compound & case & theory & remark & mean number of phonons emitted (Huang–Rhys factor) on relaxing in charge state 0 from the charge -1 geometry & effective harmonic phonon energy of the q = 0 potential energy curve in the 0/-1 configuration coordinate diagram [meV] & mean number of phonons emitted (Huang–Rhys factor) on relaxing in charge state -1 from the charge 0 geometry & effective harmonic phonon energy of the q = -1 potential energy curve in the 0/-1 configuration coordinate diagram [meV] \\
\hline
β-Si3N4 & P–Ge defect pair (PSi–GeSi), spin state with total moment 1 μB for defect charge 0 and 0 μB for defect charge -1, metastable form of the defect at charge 0 & HSE06 hybrid DFT & one charge is never the lowest (negative U); it has rearranged away from the named sites; one vibration describes it poorly; such values missed their lab check & 28 & 66 & 64 & 44 \\